Computed values

We ran PBEsol on tetragonal CoNi<sub>5</sub> (P4/mmm, no. 123) (+1.5% biaxial strain in the (001) plane) and found that its magnetic moment is 0.79 μ_B/atom.
When monoclinic C<sub>20</sub>H<sub>28</sub>Cl<sub>2</sub>O<sub>4</sub> (P2<sub>1</sub>/c, no. 14) is calculated with HSE06+D3(BJ), the cell volume per atom is 9.2 Å^3/atom.
We ran MACE-MPA-0 (machine-learned potential) on CuNiSn (P-62m) and found that its incompressibility is 115 GPa.
We ran PBEsol on Co2Pt2Ni3 (R-3m) (-3.6% uniaxial strain along [1-100]) and found that its cell length a is 2.544 Å, its lattice parameter c is 43.48 Å, its volumetric mass density is 13.63 g cm⁻³, its mean nearest-neighbour distance is 2.466 Å, its shortest Pt–neighbor distance in the first coordination shell is 2.544 Å and its maximum first-shell Pt–neighbour separation r<sub>max</sub> is 2.648 Å.
We ran HSEsol on orthorhombic RhW (Pmma, no. 51) and found that its calculated band gap E<sub>g</sub> is 0.00 eV. Experimentally, RhW (phase not stated) has a band gap of 0 eV (a metal, no gap).
We ran PBEsol on tetragonal CaCoGe (P4/nmm, no. 129) (at 6 GPa) and found that its DOS within ~0.2 eV of E<sub>F</sub> is 0.657 states/eV per atom.
We ran BEEF-vdW on tetragonal AgVZn<sub>6</sub> (P4/mmm, no. 123) and found that its DOS within ~0.2 eV of E<sub>F</sub> is 0.484 states/eV per atom.
When 4H-silicon carbide (+1.5% shear strain between [1-100] and [11-20]) is calculated with GFN1-xTB (tight binding), the hole effective mass (harmonic mean over directions) is 1.068 m_e, the energy difference ΔE with respect to the unstrained lattice is 1.085 meV per atom and the τ is 2.054 GPa. As measured, unstrained SiC (4H, P63mc) has a hole mass of 1 m_e (300 K).
When monoclinic AlGaInSe<sub>3</sub> (Cm, no. 8) is calculated with vdW-DF3-opt2 (remark: doubtful: it includes the strain energy of another functional's geometry), the formation energy from the elements is -0.57 eV/atom.
We ran HSE06 on orthorhombic Cd<sub>3</sub>Mg<sub>2</sub>S<sub>3</sub>Se<sub>2</sub> (Imm2, no. 44) and found that its cell length a is 4.180 Å, its unit-cell edge length b is 4.187 Å, its lattice parameter c is 29.32 Å, its volumetric mass density is 4.141 g cm⁻³, its mean nearest-neighbour distance is 2.529 Å and its shortest Cd–neighbor distance in the first coordination shell is 2.554 Å.
We ran SCAN on trigonal Ag<sub>2</sub>Cd<sub>2</sub>LaSb<sub>4</sub>Sc (P3m1, no. 156) (remark: doubtful: it includes the strain energy of another functional's geometry) and found that its formation energy from the elements is -0.48 eV/atom.
When tetragonal Al<sub>2</sub>CaO<sub>6</sub>Zr (P4/mmm, no. 123) (on the lattice of SrAl2ZrO6) is calculated with AM05, the electron band mass is 0.61 m_e.